compound & case & method & remark & result \\
\hline
amorphous SiO$_{2}$ with 4.1 OH/nm² & reaction [C5H9O2]* + Hf(NMe2)4 → NMe2* + [C5H9O2]Hf(NMe2)3 (Hf(NMe2)4 = tetrakis(dimethylamido)hafnium) at a full inhibitor layer of pivalic acid (bound by tBuCOOH + OH* → C5H9O2* + H2O; 2.8 per nm²), less one molecule per cell,, 1.45 nm² periodic slab, gas held at 10 Pa & transition-state theory on r2SCAN+rVV10 & not checked against measurements; an unconfirmed saddle; one patch of a glass that a learned potential made; the slab has a lower form; with estimated vibrations & base-10 logarithm of the Arrhenius A factor for reaction from the adsorbed precursor state in s⁻¹ at 250 °C 9.9; log10 k$_{fwd}$ (k$_{fwd}$ in s⁻¹, adsorbed reactant) at 250 °C -1.5 \\
bare TiN(100) & reaction Ru(PhEt)(Et-chd) → Ru(PhEt)* + Et-chd* (Ru(PhEt)(Et-chd) = (1-ethyl-1,4-cyclohexadiene)(ethylbenzene)ruthenium) at a full inhibitor layer of acetylacetone (enol) (bound by Hacac → C5H7O2* + ½ H2; 3.4 per nm²), 1.78 nm² cell, gas at 10 Pa & transition-state theory on r2SCAN+rVV10 & not checked against measurements; a surface atom is drawn up, over an unknown barrier; from a constrained structure, not a true saddle; its electronic state is in doubt; with estimated vibrations & base-10 logarithm of the Arrhenius A factor for reaction from the adsorbed precursor state in s⁻¹ at 250 °C 13.9; log10 k$_{fwd}$ (k$_{fwd}$ in s⁻¹, adsorbed reactant) at 250 °C -52.0 \\
clean Mo(110) & reaction Mo(cht)(CO)3 → Mo(cht)(CO)2* + CO* (Mo(cht)(CO)3 = tricarbonyl(cycloheptatriene)molybdenum) at a full inhibitor layer of butylphosphonic acid (bound by BuPO3H2 → PC4H10O3* + ½ H2; 5.9 per nm²), less one molecule per cell,, 1.54 nm² periodic slab, gas held at 10 Pa & transition-state theory on r2SCAN+rVV10 & not checked against measurements; from a constrained structure, not a true saddle; the inhibitors move aside, over an unknown barrier; the reference layer relaxed to a lower form; with estimated vibrations & base-10 logarithm of the Arrhenius A factor for reaction from the adsorbed precursor state in s⁻¹ at 250 °C 9.7; log10 k$_{fwd}$ (k$_{fwd}$ in s⁻¹, adsorbed reactant) at 250 °C -64.7 \\
amorphous HfO2 with 6.7 OH per nm² & reaction O-H* + HfCl4 → O-HfCl3* + HCl at a full inhibitor layer of acetylacetone (enol) (bound by Hacac + OH* → C5H7O2* + H2O; 3.3 per nm²), less one molecule per cell,, 1.19 nm² cell, gas at 10 Pa & transition-state theory on r2SCAN+rVV10 & not checked against measurements; from a constrained structure, not a true saddle; one patch of a glass that a learned potential made; the true top may be higher; with estimated vibrations & base-10 logarithm of the Arrhenius A factor for reaction from the adsorbed precursor state in s⁻¹ at 250 °C 13.1 \\
amorphous Al$_{2}$O$_{3}$ with 7.2 OH/nm² & reaction O-H* + MoCl5 → O-MoCl4* + HCl at a full inhibitor layer of CF3C2H4SH (bound by CF3C2H4SH + OH* → C3H4SF3* + H2O; 2.7 per nm²), 1.11 nm² periodic slab, gas held at 10 Pa & transition-state theory on r2SCAN+rVV10 & not checked against measurements; an unconfirmed saddle; one patch of a glass that a learned potential made; other bonds change too; the slab has a lower form; with estimated vibrations & base-10 logarithm of the Arrhenius A factor for reaction from the adsorbed precursor state in s⁻¹ at 400 °C 13.2; log10 k$_{fwd}$ (k$_{fwd}$ in s⁻¹, adsorbed reactant) at 400 °C -2.2 \\
amorphous TiO$_{2}$ with 4.1 OH/nm² & reaction [C5H5N]H* + HfCl4 → [C5H5N]HfCl3* + HCl at a full inhibitor layer of pyridine (bound by pyridine + H* → C5H6N*; 1.4 per nm²), less one molecule per cell,, 1.46 nm² periodic slab, gas held at 10 Pa & transition-state theory on r2SCAN+rVV10 & not checked against measurements; one patch of a glass that a learned potential made; with estimated vibrations & base-10 logarithm of the Arrhenius A factor for reaction from the adsorbed precursor state in s⁻¹ at 250 °C 13.1; log10 k$_{fwd}$ (k$_{fwd}$ in s⁻¹, adsorbed reactant) at 250 °C -14.7 \\
bare W(110) & reaction [S]* + Ru(tmm)(CO)3 → [S]Ru(tmm)(CO)2* + CO (Ru(tmm)(CO)3 = tricarbonyl(trimethylenemethane)ruthenium) at a full inhibitor layer of butanethiol (bound by BuSH → C4H9* + S* + ½ H2; 2.7 per nm²), 1.48 nm² cell, gas at 10 Pa & transition-state theory on r2SCAN+rVV10 & not checked against measurements; from a constrained structure, not a true saddle; with estimated vibrations & base-10 logarithm of the Arrhenius A factor for reaction from the adsorbed precursor state in s⁻¹ at 250 °C 10.3; log10 k$_{fwd}$ (k$_{fwd}$ in s⁻¹, adsorbed reactant) at 250 °C 1.5 \\
clean Ru(0001) & reaction Ru(EtCp)2 → Ru(EtCp)* + EtCp* (Ru(EtCp)2 = bis(ethylcyclopentadienyl)ruthenium), 1.01 nm² periodic slab, gas held at 10 Pa & transition-state theory on r2SCAN+rVV10 & this method missed its lab check on sticking probabilities; a higher saddle may lie on the way; a structure isn't fully relaxed; crowded by its periodic images; the adsorbed molecule has a nearly broken bond; with estimated vibrations & base-10 logarithm of the Arrhenius A factor for reaction from the adsorbed precursor state in s⁻¹ at 250 °C 13.0; log10 k$_{fwd}$ (k$_{fwd}$ in s⁻¹, adsorbed reactant) at 250 °C -2.3 \\
clean Cu(111) & reaction benzotriazole → C6H5N3* (with its ring open), 0.88 nm² periodic slab, gas held at 10 Pa & transition-state theory on r2SCAN+rVV10 & this method missed its lab check on sticking probabilities; with estimated vibrations & base-10 logarithm of the Arrhenius A factor for reaction from the adsorbed precursor state in s⁻¹ at 250 °C 13.1; log10 k$_{fwd}$ (k$_{fwd}$ in s⁻¹, adsorbed reactant) at 250 °C 3.9 \\
OH-terminated a-WO$_{3}$ (4.1 OH/nm²) as a model for tungsten native oxide & reaction Ru(acac)2(CO)2 → Ru(acac)(CO)2* + acac* (Ru(acac)2(CO)2 = bis(acetylacetonato)dicarbonylruthenium), 1.46 nm² periodic slab, gas held at 10 Pa & transition-state theory on r2SCAN+rVV10 & this method missed its lab check on sticking probabilities; one patch of a glass that a learned potential made; with estimated vibrations & base-10 logarithm of the Arrhenius A factor for reaction from the adsorbed precursor state in s⁻¹ at 250 °C 13.4; log10 k$_{fwd}$ (k$_{fwd}$ in s⁻¹, adsorbed reactant) at 250 °C -9.2 \\
a-Si$_{3}$N$_{4}$ with 4.3 NH$_{2}$/nm² and 4.3 NH/nm² & reaction RuO4 → RuO4* (in which the surface's Si-N bond parts) at a full inhibitor layer of acetic acid (bound by AcOH + NH2* → C2H3O2* + NH3; 4.3 per nm²), less one molecule per cell,, 1.16 nm² periodic slab, gas held at 10 Pa & transition-state theory on r2SCAN+rVV10 & not checked against measurements; an upper limit; from a constrained structure, not a true saddle; its edge-sharing tetrahedra may be unusually reactive; one patch of a glass that a learned potential made; other bonds change too; the slab has a lower form; the true top may be higher; with estimated vibrations & base-10 logarithm of the Arrhenius A factor for reaction from the adsorbed precursor state in s⁻¹ at 250 °C 12.3; log10 k$_{fwd}$ (k$_{fwd}$ in s⁻¹, adsorbed reactant) at 250 °C -4.4 \\
Cu2O(100) with 5.6 bridging OH per nm² (a model of copper's native oxide) & reaction [C4H9O3P]H* + HfCl4 → [C4H9O3P]HfCl3* + HCl at a full inhibitor layer of butylphosphonic acid (bound by BuPO3H2 + OH* → PC4H10O3* + H2O; 5.6 per nm²), less one molecule per cell,, 1.43 nm² cell, gas at 10 Pa & transition-state theory on r2SCAN+rVV10 & not checked against measurements; from a constrained structure, not a true saddle; the reference layer relaxed to a lower form; with estimated vibrations & base-10 logarithm of the Arrhenius A factor for reaction from the adsorbed precursor state in s⁻¹ at 250 °C 12.5; log10 k$_{fwd}$ (k$_{fwd}$ in s⁻¹, adsorbed reactant) at 250 °C -0.5 \\